Computed values

crystal & symmetry & functional & result \\
\hline
orthorhombic HfTi₃In₄ & Pmma & DFT (r2SCAN) & states at the Fermi level per eV per atom of its element (Hf 5d) 0.86; states at the Fermi level per eV per atom of its element (Ti 3d) 1.02; states at the Fermi level per eV per atom of its element (In 5s) 0.015; states at the Fermi level per eV per atom of its element (In 5p) 0.15 \\
tetragonal CaNi₂Ga₂B & P4/mmm & DFT (r2SCAN) & states at the Fermi level per eV per atom of its element (Ca 3d) 0.29; states at the Fermi level per eV per atom of its element (Ni 3d) 0.39; states at the Fermi level per eV per atom of its element (Ga 4s) 0.036; states at the Fermi level per eV per atom of its element (Ga 4p) 0.29; states at the Fermi level per eV per atom of its element (B 2p) 0.19 \\
orthorhombic VCrFe₂ & Cmm2 & DFT (r2SCAN) & states at the Fermi level per eV per atom of its element (V 3d) 0.69; states at the Fermi level per eV per atom of its element (Cr 3d) 0.85; states at the Fermi level per eV per atom of its element (Fe 3d) 0.47 \\
orthorhombic La₂NiC₄ & Ibam & DFT (r2SCAN) & states at the Fermi level per eV per atom of its element (La 5d) 0.31; states at the Fermi level per eV per atom of its element (La 4f) 0.063; states at the Fermi level per eV per atom of its element (Ni 3d) 0.38; states at the Fermi level per eV per atom of its element (C 2p) 0.14 \\